Calculated properties

According to DFT (PBEsol), Cr2FH [P-4m2] (at 1.5 GPa) (remark: not the ground state) has a density of states within about 0.2 eV of the Fermi level of 1.248 states/eV per atom, a mean Fermi velocity of 1.490 10⁵ m/s, a spin polarisation near the Fermi level of 65.91 % and a largest spin moment on one atom of 1.844 μB. According to r2SCAN meta-GGA, BaCCoO2 [P4/mmm] has a density of states within about 0.2 eV of the Fermi level of 0.513 states/eV per atom, a spin polarisation near the Fermi level of -46.64 % and a largest spin moment on one atom of 1.405 μB. According to DFT (PBEsol), BaPd2Sb2 [P4/mmm] (-1% biaxial strain in the (001) plane) has a density of states within about 0.2 eV of the Fermi level of 0.446 states/eV per atom, an energy relative to the unstrained cell of 2.025 meV/atom and a mean in-plane stress, positive in tension of -1.218 GPa. According to r2SCAN meta-GGA, a sheet of NiSe (+4% biaxial strain in its plane) has a density of states within about 0.2 eV of the Fermi level of 1.021 states/eV per atom. At the DFT (PBEsol) level, Au2CuInSn4 [P2/m] (+2.25% uniaxial strain along [100], other dimensions held) shows a density of states within about 0.2 eV of the Fermi level of 0.432 states/eV per atom, an energy relative to the unstrained cell of 3.535 meV/atom and a uniaxial stress, positive in tension of 2.363 GPa. At the DFT (PBEsol) level, NiSi4Ti [Amm2] (at 4 GPa) shows a density of states within about 0.2 eV of the Fermi level of 0.557 states/eV per atom. At the DFT (PBEsol) level, HfTa2NbN4 [P2/m] shows a density of states within about 0.2 eV of the Fermi level of 0.382 states/eV per atom. At the DFT (PBE) level, Pd5PbGe [R3m] shows a density of states within about 0.2 eV of the Fermi level of 0.600 states/eV per atom. At the DFT (PBE) level, ClCr2N [P3m1] (remark: doubtful) shows a density of states within about 0.2 eV of the Fermi level of 1.070 states/eV per atom and a mean Fermi velocity of 1.455 10⁵ m/s. At the DFT (PBEsol) level, BiNaY [I4/mmm] shows a density of states within about 0.2 eV of the Fermi level of 0.458 states/eV per atom. According to revPBE, NiPt3Si4 [Pm] has a density of states within about 0.2 eV of the Fermi level of 0.264 states/eV per atom. According to DFT-LDA, FeIr2Sn3 [Cmmm] has a density of states within about 0.2 eV of the Fermi level of 0.936 states/eV per atom, a spin polarisation near the Fermi level of -67.29 % and a largest spin moment on one atom of 1.519 μB.